compound, system, functional, remark, energy change on moving the solute from a substitutional site in bulk CuAl2 to the most stable segregation site [eV]
"Co substituting for Al at the coincidence θ-CuAl2–TaN interface (Al-terminated CuAl2(001), N-terminated WC-type TaN(0001))", "1 solute per 1.08 nm², 3:15 surface unit cell match, twist angle 15°, TaN strain 0.1% and -3.7%", RPBE, "not checked against measurements; an idealized interface, with no sites tried inside the TaN", -1.21